polar orthorhombic (Pca21) ZrO2 with La on 12.5% of the cation sites, Ce on 6.25% of the cation sites and compensating vacancies on 3.12% of the O sites, stress-free, one quasi-random Zr26La4Ce2O62 cell, single domain, axis 1 the long one and 3 along the polarization as counted from fluorite
functional: r2SCAN+rVV10
remark: not checked against measurements; the polar phase is strongly distorted
e33: -0.69 C/m2
e31: -0.41 C/m2
e32: -0.72 C/m2
e15: 0.20 C/m2
e24: 0.57 C/m2

clean Cu(111), reaction AlMe2(OiPr) → AlMe(OiPr)* + Me* (AlMe2(OiPr) = isopropoxodimethylaluminium) at a full inhibitor layer of acetic acid (bound by AcOH → C2H3O2* + ½ H2; 6.7 per nm²), surface cell area 1.48 nm², p = 10 Pa
functional: transition-state theory on r2SCAN+rVV10
remark: not checked against measurements; a higher saddle may lie on the way; an unconfirmed saddle; the inhibitors move aside, over an unknown barrier; with estimated vibrations
log10(A / s⁻¹) for the reaction from the adsorbed state at 250 °C: 13.1
log10 of the rate constant from the adsorbed state in s⁻¹ at 250 °C: 3.4

fully strained Si0.75Ge0.25(001)-(2×1) on the Si lattice, Cl-covered, in-plane strain −1.0%, reaction H(g) + Cl* → HCl(g) (abstraction by a radical) at a surface Si atom, 2.36 nm² surface cell
functional: transition-state theory on r2SCAN+rVV10
remark: this method missed its lab check on barriers; one random arrangement of the alloy
log10(rate/s⁻¹) per free site from the gas at 1 Torr, 400 °C: 4.5
log10(rate/s⁻¹) per free site from the gas at 1 Torr, 600 °C: 4.9
log10(rate/s⁻¹) per free site from the gas at 1 Torr, 800 °C: 5.2
log10(rate/s⁻¹) per free site from the gas at 1 Torr, 1000 °C: 5.3

disordered RuO2 layer on Ru(0001), with 3.8 OH per nm² (a model of ruthenium's native oxide), reaction O-H* + WF6 → O-WF5* + HF, 1.57 nm² cell, gas at 10 Pa
functional: transition-state theory on r2SCAN+rVV10
remark: this method missed its lab check on sticking probabilities; a lower path may exist; one patch of a glass that a learned potential made; with estimated vibrations
decadic logarithm of the reaction probability per incident molecule at 250 °C: -2.8